{"formula": "CuGe2As3", "sg": "Imm2", "xc": "HISS+SOC", "density of states within about 0.2 eV of the Fermi level [states/eV per atom]": 0.031}
{"formula": "tetragonal AgZrHf (110)", "sg": "P4/mmm, no. 123", "case": "4.5 Å film", "xc": "r²SCAN+SOC", "density of states within about 0.2 eV of the Fermi level [states/eV per atom]": 1.256}
{"formula": "Y2Cu2GeSn", "sg": "P3m1", "case": "(11-20) surface, 6.5 Å film", "xc": "r²SCAN+SOC", "density of states within about 0.2 eV of the Fermi level [states/eV per atom]": 0.536}
{"formula": "Ir2Ni", "case": "(001) film, about 12 Å thick ({110} on the underlying cubic axes)", "xc": "rev-vdW-DF2", "density of states within about 0.2 eV of the Fermi level [states/eV per atom]": 1.492}
{"formula": "MoTa", "case": "film, in (001) orientation,, about 11 Å thick ({110} on the underlying cubic axes)", "xc": "DFT (r2SCAN)", "density of states within about 0.2 eV of the Fermi level [states/eV per atom]": 0.740}
{"formula": "monoclinic Ni3TlO6", "sg": "C2/m, no. 12", "xc": "BEEF-vdW", "density of states within about 0.2 eV of the Fermi level [states/eV per atom]": 0.766}
{"formula": "tetragonal RuTaHf2 (110)", "sg": "P4/mmm, no. 123", "case": "11.3 Å film", "xc": "hybrid DFT (HSE06)", "density of states within about 0.2 eV of the Fermi level [states/eV per atom]": 0.649}
{"formula": "Pt5Au4", "sg": "I4/mmm", "case": "(100) surface, 8.5 Å film", "xc": "DFT-PBEsol", "density of states within about 0.2 eV of the Fermi level [states/eV per atom]": 1.173}